Calculated properties

Crystal, Space group, Case, Theory, Remark, Result
Ir₂Si₃, No. 116, -, r2SCAN, -, E_f -0.36 eV/atom
Au2CuP, P4/mmm, -, r2SCAN, -, E_f 0.26 eV/atom
YbI₂, No. 58, +1.8% shear strain between [001] and [100], EV93, 4f levels left out, computed energy band gap 4.19 eV
W2Ru, I4/mmm, -, r2SCAN+rVV10, -, reflectance (589 nm) 58.82 %; refractive index at 589 nm 2.931; optical constant k at λ = 589 nm 3.608; refractive index at 193 nm 1.615; optical constant k at λ = 193 nm 3.406